bixbyite In2O3 (space group Ia-3), Fe migration by the interstitial mechanism, path: the lowest for long-range travel, charge +3
functional: HSE06
remark: the supercell may bias an open shell's anisotropy; not checked against measurements
dE_m/dε for in-plane biaxial strain, (001) plane (ε > 0 in tension, min. over orientations): -155 meV/%
highest slope of migration energy vs. tensile biaxial strain in the (001) plane among hop orientations: 6 meV/%
lowest (signed) strain coefficient of the migration energy among orientations, under uniaxial tension along [110]: -99 meV/%
(∂Em/∂ε)_max over orientations, uniaxial stress along [110], tension positive: 85 meV/%

near-interface Ge dangling bond backed by three Ge, Al2O3 on Ge(001), 0.7 Å into the Ge from interface 1, the upper (001) face of Ge against Al2O3, total charge +1, reaction: Ge-H → bare Ge + H in a nearby bond
functional: HSE06
remark: one path at one site in one model; the bonds that change differ from those named; an end point may not be fully relaxed; not checked against measurements
energy of the final state relative to the neutral passivated site alone and a hole at the valence edge of Ge: 0.73 eV

dried amorphous SiO2, with strained, exposed Si and 1.4 free OH per nm², band of the rock of CH3 bonded to Si (mixed with the antisymmetric Si-C stretch of CH3 bonded to Si; the 3rd highest in wavenumber of 3 such; 3 modes per cell) at the reacting site after the step O-H* + SiMe3(NMe2) → O-SiMe3* + HNMe2, 1.5 nm² cell
functional: r2SCAN+rVV10
remark: one small patch, and a learned potential made the glass; the product may have lower forms
relative contribution of the named vibration to the band: 62 %

free-standing (001) slab of antipolar orthorhombic (Pbca) ZrO2 with 6 cation layers, indexed on a 10.1 × 5.3 × 5.1 Å cell, with 2 H2O taken up on each face per 53 Å² cell
functional: r2SCAN+rVV10
remark: not checked against measurements; sensitive to the arrangement of H
magnitude of the vacuum-level step across the film: 0.00 eV
change in ionization potential relative to the bare film (from the bulk VBM, averaged over both surfaces): -0.76 eV

the gas-phase ion-pair formation e⁻ + ZrCl(OMe) → Zr(OMe)⁺ + Cl⁻ + e⁻
functional: r2SCAN-D4//ωB97X-D3(BJ)
remark: not checked against measurements; a ground state's spin is unsure
minimum energy thermochemically required for the reaction at 0 K: 7.57 eV

gas-phase reaction Al(OtBu)3 + H2S → Al(OtBu)2(SH) + tBuOH
functional: transition-state theory on ωB97M-V//PBE0-D3(BJ)
remark: not checked against measurements; the saddle lies below the separated products; the reactants first form a complex; the barrier from the reactants' complex may be much higher
log10 of the rate per molecule in s⁻¹ at a co-reactant partial pressure of 100 Pa and 200 °C: 4.5
log10 of the rate per molecule in s⁻¹ at a co-reactant partial pressure of 100 Pa and 300 °C: 4.1
log10 of the rate per molecule in s⁻¹ at a co-reactant partial pressure of 100 Pa and 400 °C: 3.9

gas-phase dissociative ionization e⁻ + GaMe2(OPh) → GaMe2 + OPh⁺ + 2 e⁻
functional: PBE0-D3(BJ)//ωB97X-D3(BJ)
remark: not checked against measurements
minimum energy thermochemically required for the reaction at 0 K: 12.04 eV

SiHCH3 adsorbed on Si-terminated Mo3Si(110)
functional: optB88-vdW//rev-vdW-DF2
remark: the same calculation in rev-vdW-DF2 missed its lab check; some starts fell apart, so it may be short-lived
formation energy relative to CH4(g), SiH4(g) and H2(g): -0.74 eV